DFT results

We ran DFT-PBEsol on interstitial sulfur atom at the 1/2⟨111⟩ edge dislocation in niobium metal (Im-3m) (Burgers vector 1/2⟨111⟩, line along ⟨112⟩, glide plane (110), one defect per 8.0 Å of line) and found that its distance from S to its nearest atom (in the bulk) is 2.25 Å and its Löwdin charge of S (in the bulk) is 0.23 e.